DFT results

Task: estimate the GGA-PBEsol result for a Ge-for-Sb substitution (site 3 of 4) in a sheet of In₂Sb₄Se₄Te₅ (25% Ge-doped) (remark: doubtful).
Answer: work function 5.2 eV

Task: estimate the vdW-DF2 result for a Cs-for-Rb substitution in monoclinic RbBS₃ (No. 14) (1 out of 8) (remark: doubtful: it includes the strain energy of another functional's geometry).
Answer: substitution energy -0.1 eV